{"formula": "AlN", "sg": "P6_3mc, no. 186", "case": "perfect basal screw dislocation, Burgers vector 1/3⟨11-20⟩, line along ⟨11-20⟩, core structure: glide set, reconstructed with a double period, dipole array with cores 15 Å apart", "xc": "HSE06 on r2SCAN geometries", "remark": "this method missed its lab check", "highest filled level above the bulk valence band (with a bulk gap of 5.59 eV) [eV]": 2.04, "lowest empty level above the bulk valence band (with a bulk gap of 5.59 eV) [eV]": 5.14}
{"formula": "Ir", "sg": "Fm-3m, no. 225", "case": "vacancy-mediated migration of La, substituting for Ir, as a complex with a vacant Ir site", "xc": "optB86b-vdW on r2SCAN geometries", "remark": "not checked against measurements", "migration barrier (in all three dimensions) [eV]": 2.38, "top of the highest hop in which the guest moves (above the lowest guest-vacancy pair) [eV]": 2.38}
{"formula": "amorphous In-Ga-Zn oxide (In:Ga:Zn = 4:1:1)", "case": "O atom (bonded to 2 In and 1 Ga; 3.38 Å from the defect) at interstitial H (charge -1; as a hydroxyl; nearest metals Zn at 2.2 Å, In at 2.4 Å, In at 2.6 Å, Ga at 2.7 Å and Zn at 3.2 Å)", "xc": "r²SCAN", "remark": "not checked against measurements; a learned potential made the glass; the structure isn't a minimum in HSE06; metals trap two of the electrons, and in HSE06 such forms are almost never as stable as charge +1; includes a lasting rearrangement of the glass; without the cell's charged background, about 0.2 eV higher per unit of positive charge; with the core hole its sign may differ", "initial-state O 1s binding-energy shift (relative to its element's mean in the defect-free film) [eV]": -0.13, "initial-state O 1s binding-energy shift (relative to the same atom without the defect) [eV]": 0.05}
{"formula": "elementary step RhCl* → Rh* + Cl* on Rh(211) in the presence of 23.4 preadsorbed Si* per nm²", "case": "surface cell area 1.07 nm²", "xc": "rev-vdW-DF2", "remark": "this method missed its lab check on clean surfaces' barriers; the surface itself rearranges; the layer rearranges into a lower form than its reference; an adsorbed state may be short-lived; the layer has a lower arrangement that the search missed; only an estimate, as no saddle converged; a reactant or product has no intact minimum; the top lies below the separated reactants or products", "reverse activation barrier from the separately adsorbed products [eV]": -0.53}
{"formula": "loss of neutral OH from gas-phase Ga(OH)⁺ to give Ga⁺", "xc": "ωB97M-V//ωB97X-D3(BJ)", "remark": "not checked against measurements", "dissociation energy at 0 K [eV]": 0.93}
{"formula": "isolated neutral Na–Pb diatomic system", "case": "lowest state identified, spin-unrestricted SCF", "xc": "scalar-relativistic MP2", "remark": "unlike r2SCAN's", "net number of unpaired spins (1 Å apart)": 3}
{"formula": "TiN(001)/a-SiO2/TiN(001) stack with 1.7 excess O nm⁻² and an interstitial N", "case": "2.0 Å from the terminating plane of the electrode at interface 1, density per area 8.6×10¹³ cm⁻²", "xc": "HSE", "remark": "one site in one model", "number of Bader electrons that the electrode gains from the defect": -1.58, "Bader charge of the N atom [e]": -1.67}
{"formula": "rock salt MgO", "case": "P at the Mg position (P(Mg)), net charge +1 per defect, number density 1 x 10^20/cm^3, scattering by free charge carriers excluded", "xc": "HSE06 (partly with r2SCAN force constants) + T-matrix and Boltzmann transport", "remark": "the same calculation in r2SCAN missed its lab check on dopants that give free carriers; the defect's scattering is probably a little low", "lattice thermal conductivity at 200 K [W/(m K)]": 60.1, "lattice thermal conductivity at 400 K [W/(m K)]": 30.9, "lattice thermal conductivity at 600 K [W/(m K)]": 20.7}
{"formula": "ZnTe", "sg": "F-43m, no. 216", "case": "Mg at the Zn position (Mg(Zn))", "xc": "r2SCAN+rVV10 with HSE06 band edges", "only stable charge [e]": 0.00}
{"formula": "vapor-phase oxidative addition (OA) step RhCl(CO)2 + H2 → RhH2Cl(CO)2", "xc": "CCSD(T)//ωB97X-D3(BJ)", "remark": "the same calculation in ωB97M-V missed its lab check on activation energies; its basis overbinds saddles with such heavy atoms, so the barrier is probably too low", "transition-state enthalpy at 298 K (relative to the separated reactants, singlet path, step 2 of 2) [kJ/mol]": -40.7}
{"formula": "amorphous Si3N4 surface with 4.3 NH2 nm⁻² and 4.3 NH nm⁻²", "case": "tricarbonyl(2,3-dimethylbutadiene)ruthenium adsorbed on a full inhibitor layer of butanal (bound by butanal → C4H8O*; 0.9 per nm²), 1.16 nm² supercell", "xc": "transition-state theory on HSE06-D3(BJ)//r2SCAN+rVV10", "remark": "not checked against measurements; one patch of a glass that a learned potential made; the slab has a lower form; with estimated vibrations", "Arrhenius activation energy of molecular desorption (250 °C) [eV]": 0.75, "log10 of the rate constant of molecular desorption in s⁻¹ (150 °C)": 9.4, "log10 of the rate constant of molecular desorption in s⁻¹ (250 °C)": 11.2, "log10 of the rate constant of molecular desorption in s⁻¹ (350 °C)": 12.3}
{"formula": "OH-terminated α-cristobalite SiO2(101), 4.9 single SiOH/nm²", "case": "reaction Ge-O-H* + Hf(NMe2)4 → Ge-O-Hf(NMe2)3* + HNMe2 (next cycle's ligand exchange; following O-H* + GeCl4 → O-GeCl3* + HCl and then O-GeCl3* + H2O → O-GeCl2(OH)* + HCl and then O-GeCl2(OH)* + H2O → O-GeCl(OH)2* + HCl and then O-GeCl(OH)2* + H2O → O-Ge(OH)3* + HCl; the grafted Ge is bonded to one O of the surface), 1.63 nm² surface cell", "xc": "ωB97M-V//r2SCAN+rVV10", "remark": "not checked against measurements; other bonds change too", "reaction energy (from the separated reactants to the separated products) [eV]": -1.31}
{"formula": "reaction RuH2(PF3)4(g) + 2 O2(g) → Ru(s) + 4 POF3(g) + H2(g)", "xc": "optB88-vdW//rev-vdW-DF2", "remark": "this method missed its lab check, putting depositions too far uphill", "electronic reaction energy [eV]": -8.95, "reaction free energy with each gas at 1 bar (200 °C) [eV]": -10.06, "reaction free energy with each gas at 1 bar (300 °C) [eV]": -10.28, "reaction free energy with each gas at 1 bar (400 °C) [eV]": -10.49}
{"formula": "isolated neutral In–Xe diatomic system", "case": "most stable electronic state found, E = 0 for the dissociated atoms", "xc": "scalar-relativistic r2SCAN", "remark": "not checked against measurements", "interaction energy (0.8 Å apart) [eV]": 756.9, "interaction energy (0.9 Å apart) [eV]": 483.6, "interaction energy (1 Å apart) [eV]": 308.9, "interaction energy (1.1 Å apart) [eV]": 200.3, "interaction energy (1.2 Å apart) [eV]": 132.9, "interaction energy (1.3 Å apart) [eV]": 90.34}
{"formula": "an O vacancy near the interface of orthorhombic Hf0.5Zr0.5O2(100) on amorphous SiO2", "case": "5.7 Å into the amorphous SiO2 from interface 1, at a site bonded to 2 Si, Fermi level at the VBM of orthorhombic Hf0.5Zr0.5O2, against O2 molecules", "xc": "r²SCAN", "remark": "one site in one model; not checked against measurements", "formation energy (charge 0) [eV]": 5.62}
{"formula": "SrAu3In3", "sg": "Pmmn, no. 59", "case": "r2SCAN-relaxed structure, a < b < c", "xc": "HSE", "ballistic conductance per area (across the (111) plane) [×10¹⁵ S/m²]": 0.447}
{"formula": "gas-phase dissociative electron attachment e⁻ + SnH2(NMe2)2 → SnH2(NMe2)⁻ + NMe2", "xc": "PBE0-D3(BJ)//ωB97X-D3(BJ)", "remark": "not checked against measurements", "thermochemical threshold energy at 0 K [eV]": 0.51}
{"formula": "H-passivated Si0.5Ge0.5(001)-2×1, except at the reaction site", "case": "reaction Si2H6(g) → SiH3* + SiH3* (dissociative adsorption) at the two atoms of one dimer (bare Si and bare Si), 2.46 nm² surface cell", "xc": "rev-vdW-DF2//r2SCAN+rVV10", "remark": "r2SCAN+rVV10 missed its lab check on barriers; one random arrangement of the alloy", "activation barrier (from the adsorbed state) [eV]": 0.44, "transition-state energy (relative to the separated reactants) [eV]": 0.01, "reverse barrier [eV]": 2.41, "overall barrier (largest rise from any state to a later one) [eV]": 0.44}
{"formula": "MoF6/SiH4 thermal ALD process for Mo on Mo(110)", "case": "doses: 10 Pa for 2 s then 100 Pa for 10 s, with 5 s purges", "xc": "a mean-field microkinetic model on RPBE//rev-vdW-DF2 (worse than guessing on published processes)", "remark": "this model missed its lab check; some by-products' volatility is assumed; self-limited growth", "net Mo growth per cycle (100 °C) [atoms/nm²]": 5.1, "net Mo growth per cycle (200 °C) [atoms/nm²]": 9.4, "net Mo growth per cycle (300 °C) [atoms/nm²]": 11, "net Mo growth per cycle (400 °C) [atoms/nm²]": 10}
{"formula": "wurtzite Al0.67Sc0.33N with 12.5% In on the cation sublattice", "case": "zero stress, one Al26Sc16In6N48 SQS supercell, coherent switching path through the planar layered-hexagonal structure", "xc": "r2SCAN+rVV10", "volume per cation site (at the transition state) [Å³]": 23.10, "c/a ratio (at the transition state)": 1.279, "calculated band gap (at the transition state) [eV]": 2.2}
{"formula": "amorphous In-Zn-O with In:Zn = 1:1", "case": "In atom (bonded to 6 O; 3.35 Å from the defect) at an O vacancy holding one H (charge -1; as H on metal; the missing O was bonded to 2 In and 1 Zn; nearest metals In at 1.6 Å, In at 1.8 Å, Zn at 2.3 Å, In at 3.2 Å and In at 3.3 Å)", "xc": "HSE06 on r2SCAN geometries", "remark": "such values missed their lab check, which had only other elements; a learned potential made the glass; the structure isn't a minimum in HSE06; it may ionize in a larger cell; metals trap two of the electrons, and in HSE06 such forms are almost never as stable as charge +1", "quadrupole coupling C_Q of ¹¹⁵In [MHz]": -171}
{"formula": "freestanding monolayer h-BN with W substituted at the N site", "xc": "rev-vdW-DF2", "most stable charge with Fermi level in mid gap [e]": 0.00}
{"formula": "interstitial O near the interface of HfO2/SiO2 on Si(110)", "case": "0.7 Å into the amorphous SiO2 from interface 3, the second interface of SiO2 with HfO2, bonded to 1 Hf + 1 O at charge 0, bonded to 3 Hf at charge -2", "xc": "TASK", "remark": "one site in one model; one charge is only metastable; a lower state of another sort isn't counted; the defect moves or rebonds away from this site; its depth differs with its charge; the same calculation in HSE06 missed its lab check", "transition level above valence band of Si (0/-2) [eV]": -1.78, "transition level above valence band of Si (-1/-2) [eV]": -1.66}
{"formula": "gaseous GaMe2(CH2Ph)", "xc": "PBE0-D3(BJ)", "shortest Ga-C distance (centre to ligand) [Å]": 1.961, "longest Ga-C distance (centre to ligand) [Å]": 1.989, "intrinsic atomic orbital charge on the central Ga [e]": 0.93, "Bader charge on the central Ga [e]": 1.31}